crystal, symmetry, system, theory, remark, result
MFM capacitor of tetragonal (P4mm) KNbO3 (001) with its Ru-terminated RuAl(001) top and bottom electrodes shorted, -, "abrupt interfaces, CsCl-type RuAl strained to match a single-domain, NbO2-terminated film of 17 cation planes", RPBE on r²SCAN+rVV10 geometries, "not checked against measurements; the electrode is strained by up to 5.8%; sensitive to the k-mesh; carriers spilled into the film in r2SCAN+rVV10, so barriers and fields reflect a pinned band edge, not the interface", out-of-plane E-field in the film (negative if depolarizing) -2.4 MV/cm
Si (elemental silicon), Fd-3m, [111] tensile deformation with full transverse and shear relaxation, r2SCAN, -, smallest Christoffel matrix eigenvalue ρv² over all directions at 15% tensile strain 36.0 GPa
gas-phase ion-pair formation e⁻ + SnCl(OMe) → SnCl⁺ + OCH3⁻ + e⁻, -, -, CCSD(T)//ωB97X-D3(BJ), not checked against measurements, thermochemical onset at 0 K 9.15 eV
glassy InGaZnO4, -, "Zn atom (neighbours O at 1.94, 1.94, 2.12, 2.16 and 2.49 Å; nearest metal Zn at 2.89 Å; 4.74 Å from the defect) at an O vacancy (charge +1; the missing O was bonded to 1 In, 1 Ga and 2 Zn; nearest metals Ga at 1.9 Å, Zn at 2.2 Å, Zn at 2.3 Å, In at 2.5 Å and Zn at 3.3 Å)", LAK on r²SCAN geometries, a learned potential made the glass; it may ionize in a larger cell; this form is never the stable one in HSE06, s contribution to the local spin moment in the PAW sphere 0.006 electrons; spin-up minus spin-down p occupancy of the atom's PAW sphere 0.004 electrons; spin-up minus spin-down d occupation in the atom's PAW sphere 0.001 electrons
clean ruthenium (0001) surface, -, "reaction HfI4 → HfI3* + I* at a full inhibitor layer of butanal (bound by butanal → C4H7O* + ½ H2; 3.8 per nm²), 1.57 nm² periodic slab, gas held at 10 Pa", transition-state theory on optB88-vdW//r²SCAN+rVV10, "not checked against measurements; from a constrained structure, not a true saddle; the inhibitors move aside, over an unknown barrier; the rate leaves out the wait in a deeper state, so may be far too fast; the top may be a constrained point on the way into the layer; with estimated vibrations", Arrhenius activation energy of the surface reaction starting from the adsorbed state at 250 °C 0.23 eV; log10[k(250 °C)/s⁻¹] for the adsorbed precursor state reacting 9.8; common logarithm of the rate coefficient for the reverse process (per second) at 250 °C -6.1; log10 of the reaction probability per impingement at T = 250 °C -1.9
"β-Si3N4(0001) (NH2: 6.0 nm⁻², NH: 6.0 nm⁻²)", -, "band of the symmetric N-H stretch of hydrogen-bonded NH2 bonded to Si (one mode per cell) at the reacting site after the step N-H* + MoCl5 → N-MoCl4* + HCl, in-plane cell area of 1.5 nm²", r²SCAN+rVV10, not checked against measurements; the product may have lower forms, infrared intensity per cell for polarization perpendicular to the surface 10 km/mol
asymmetric 27.8° grain boundary (2 -8 7)/(-10 4 1) (Σ13) in fcc Cu, -, -, PBEsol, not checked against measurements; sensitive to the k-points, GB energy 0.85 J m⁻²
hydroxylated α-cristobalite SiO2(101) with 4.9 single silanols per nm², -, "reaction O-Hf(MeCp)2(OMe)* + H2O → O-Hf(MeCp)2(OH)* + MeOH (co-reactant's ligand exchange; following O-H* + Hf(MeCp)2Me(OMe) → O-Hf(MeCp)2(OMe)* + CH4; the grafted Hf is bonded to one O of the surface), A = 1.63 nm² per surface cell", transition-state theory on r²SCAN+rVV10, this method missed its lab check on barriers; a higher saddle may lie on the way, "log k (base 10, s⁻¹) referenced to the adsorbed state, T = 300 °C 0.8; log k (base 10, s⁻¹) referenced to the adsorbed state, T = 400 °C 2.4"
gaseous SiF(NCO)⁺, -, "doublet, cation of: fluoro(isocyanato)silicon", ωB97X-D3(BJ), -, ZPVE 0.460 eV; lowest normal-mode frequency (harmonic) 95 1/cm; highest harmonic vibrational frequency 2413 1/cm
two-atom system of uncharged Ni and Ag in free space, -, "different orbitals for different spins, lowest state found", scalar-relativistic r²SCAN, -, net number of unpaired spins at a separation of 0.7 Å 1; net number of unpaired spins at a separation of 0.8 Å 1; net number of unpaired spins at a separation of 0.9 Å 1; net number of unpaired spins at a separation of 1 Å 1; net number of unpaired spins at a separation of 1.1 Å 1; net number of unpaired spins at a separation of 1.2 Å 1
AlCl* + H* → Al* + HCl* on the Al-terminated RuAl(100) surface, -, -, rev-vdW-DF2, "this method missed its lab check; the path may rise further; only an estimate, as no saddle converged; the top lies below the separated reactants or products", "ETS − EIS, with the reactants adsorbed separately as the initial state 1.13 eV"
the reaction CH2C(NH2)NH2* → CH2C(NH)NH2* + H* on Ni/Si-terminated NiSi(111), -, -, harmonic transition-state theory on RPBE//rev-vdW-DF2, the surface itself rearranges, log10 k_fwd (s⁻¹) at 200 °C 6.3; log10 k_fwd (s⁻¹) at 300 °C 7.5; log10 k_fwd (s⁻¹) at 400 °C 8.3; log10 of the backward rate constant in site⁻¹ s⁻¹ at 300 °C and unit coverages 1.6; reactive sticking coefficient at 300 °C (log10) -1.5